First-principles data

alpha-Al2O3 (R-3c), interstitial Fe, charge +2, atom: Al with 6 O at 1.83 to 1.98 Å and 1 Fe at 2.22 Å, 2.2 Å from the defect | r2SCAN ΔSCF (remark: such values missed their lab check, which had only other elements; the ground state's spin is unsure) | core-level Al 2p binding-energy shift (relative to the perfect crystal): 0.83 eV | initial-state part of the Al 2p shift (relative to the perfect crystal): 1.01 eV | final-state (screening) part of the Al 2p shift (relative to the perfect crystal): -0.18 eV